Calculated properties

At the r²SCAN level, Ag2CuSn (P3m1) (at 4 GPa) shows a lattice constant a of 3.023 Å, a lattice constant c of 26.42 Å, a density of 9.482 g/cm³, a mean distance to the nearest neighbour of 2.717 Å, a shortest distance from Sn to its first shell of neighbours of 2.714 Å and a longest distance from Sn to its first shell of neighbours of 3.041 Å.
At the PBE level, rhombohedral Hf$_2$Si$_3$C$_5$ (R3m, No. 160) (+1% biaxial strain in the (0001) plane) shows a lattice constant a of 3.312 Å, a lattice constant c of 40.70 Å, a density of 6.458 g/cm³, a mean distance to the nearest neighbour of 1.954 Å, a shortest distance from C to its first shell of neighbours of 1.857 Å and a longest distance from C to its first shell of neighbours of 2.104 Å.
According to PBEsol, tetragonal Hf$_4$CrN$_5$ (I4/m, No. 87) (-3% biaxial strain in the (001) plane) has a lattice constant a of 6.776 Å, a lattice constant c of 4.508 Å, a density of 13.41 g/cm³, a mean distance to the nearest neighbour of 2.115 Å, a shortest distance from Hf to its first shell of neighbours of 2.115 Å and a longest distance from Hf to its first shell of neighbours of 2.255 Å.
According to PBE+U, Ca3FeNiO6 (R-3c) has a lattice constant a of 9.206 Å and a lattice constant c of 10.57 Å.
As measured, CaMoO3 (perovskite type, Pnma) has a density of 5.171 g/cm³ (X-ray cell volume). According to PBEsol, orthorhombic CaMoO$_3$ (Cmcm, No. 63) has a lattice constant a of 2.912 Å, a lattice constant b of 10.24 Å, a lattice constant c of 7.420 Å, a density of 5.524 g/cm³, a mean distance to the nearest neighbour of 2.079 Å and a shortest distance from Ca to its first shell of neighbours of 2.374 Å.
According to PBE, cubic Ni$_2$Cd$_6$Zn$_5$ (I-43m, No. 217) has a lattice constant a of 9.604 Å.
At the PBEsol level, Hg5S3Se2 (R3m) (-1% biaxial strain in the (0001) plane) shows a lattice constant a of 4.187 Å, a lattice constant c of 52.40 Å, a density of 7.871 g/cm³, a mean distance to the nearest neighbour of 2.568 Å, a shortest distance from Se to its first shell of neighbours of 2.628 Å and a longest distance from Se to its first shell of neighbours of 2.651 Å.
According to PBE, orthorhombic GaB$_2$P$_3$ (Cmc2$_1$, No. 36) (-1.2% biaxial strain in the (100) plane) has a lattice constant a of 3.397 Å, a lattice constant b of 17.85 Å, a lattice constant c of 5.588 Å, a density of 3.612 g/cm³, a mean distance to the nearest neighbour of 2.019 Å and a shortest distance from B to its first shell of neighbours of 1.959 Å.
In experiments on InSb (cubic, F-43m), the density is 5.78 g/cm³. At the PBE level, monoclinic InSb (C2/m, No. 12) shows a lattice constant a of 5.277 Å, a lattice constant b of 4.073 Å, a lattice constant c of 5.173 Å, a density of 7.095 g/cm³, a mean distance to the nearest neighbour of 3.292 Å and a β of the conventional cell of 95.15 °.
At the PBE level, tetragonal NbZrO$_4$ (P-4m2, No. 115) (-0.5% biaxial strain in the (110) plane) shows a lattice constant a of 3.590 Å, a lattice constant c of 5.151 Å, a density of 6.207 g/cm³, a mean distance to the nearest neighbour of 2.060 Å, a shortest distance from O to its first shell of neighbours of 2.045 Å and a longest distance from O to its first shell of neighbours of 2.074 Å.
At the LDA level, tetragonal CaLi$_2$Si$_2$ (I4/mmm, No. 139) (at 6 GPa) shows a lattice constant a of 3.891 Å, a lattice constant c of 10.81 Å, a density of 2.235 g/cm³, a mean distance to the nearest neighbour of 2.492 Å and a mean distance from the Li site to its 4 nearest neighbours of 2.508 Å.
According to PBE+D3(BJ), InGaSeTe (R3m) has a lattice constant a of 4.051 Å, a lattice constant c of 25.02 Å, a density of 5.480 g/cm³, a mean distance to the nearest neighbour of 2.640 Å, a shortest distance from Te to its first shell of neighbours of 2.798 Å and a longest distance from Te to its first shell of neighbours of 2.798 Å.
According to PBE, cubic ordered SrHf$_{0.5}$Ti$_{0.5}$O$_3$ (Fm-3m, No. 225) (+2.4% biaxial strain in the (111) plane) has a lattice constant a of 8.163 Å, a density of 6.083 g/cm³, a mean distance to the nearest neighbour of 2.167 Å, a shortest distance from O to its first shell of neighbours of 1.993 Å, a longest distance from O to its first shell of neighbours of 2.088 Å and a strain normal to the (111) plane of -1.620 %.
At the rev-vdW-DF2 level, tetragonal SbAlO$_3$ (P4mm, No. 99) (at 2 GPa) shows a lattice constant a of 3.584 Å, a lattice constant c of 4.410 Å, a density of 5.767 g/cm³, a mean distance to the nearest neighbour of 1.907 Å, a shortest distance from O to its first shell of neighbours of 1.766 Å and a longest distance from O to its first shell of neighbours of 1.876 Å.
Measurements on Cr2Te3 (P-31c) find a density of 7 g/cm³. According to PBEsol, rhombohedral Cr$_2$Te$_3$ (R-3, No. 148) has a lattice constant a of 6.768 Å, a lattice constant c of 17.92 Å, a density of 6.823 g/cm³, a mean distance to the nearest neighbour of 2.683 Å, a shortest distance from Cr to its first shell of neighbours of 2.679 Å and a longest distance from Cr to its first shell of neighbours of 3.060 Å.
At the PBEsol level, monoclinic AlNbO$_4$ (P2$_1$/c, No. 14) (at 3 GPa) shows a lattice constant a of 4.796 Å, a lattice constant b of 4.848 Å, a lattice constant c of 4.803 Å, a density of 5.471 g/cm³, a mean distance to the nearest neighbour of 1.909 Å and a shortest distance from O to its first shell of neighbours of 1.863 Å.